Q: What does WC give for neutral C_i in Ga3Se4 in #215 (28-atom host supercell)?
A: The density of states N(E) averaged over approximately E_F ± 0.4 eV is 0.237 states/eV per atom.

Task: estimate the HSE06 result for the (110) surface of Ir5Rh in Amm2 (3.5 Å film).
Answer: calculated E_g 0.0 eV

Q: What does PBEsol give for Be_Ni in BaNiO3 (barium nickelate) in #186 (1 of 6 replaced)?
A: The substitution energy E_sub is -0.7 eV.

Task: estimate the HISS result for the (100) face of AgCd2AlSe4 in #121 (12.0 Å slab).
Answer: valence band maximum below the vacuum level 6.9 eV

Q: What does PET-OMAD-S (machine-learned potential) give for Cl_S in Pt2AgS4 in #141 (1 of 16 replaced)?
A: The substitution energy E_sub is 0.7 eV.

Q: What does HSE06 give for a (001) thin film of PtPd3Ag2 (thickness t ≈ 8 Å (ordered-cell indices), Cu substitution at the outermost Ag sites)?
A: The calculated E_g is 0.0 eV.

Q: What does HSE06 give for the (110) face of Mn3Fe4 in #12 (7.6 Å slab)?
A: The total magnetic moment per atom is 2.9 μB/atom.

Q: What does r²SCAN+rVV10 give for NbMo4Pt2Cu in P-4m2?
A: The density of states N(E) averaged over approximately E_F ± 0.4 eV is 0.723 states/eV per atom.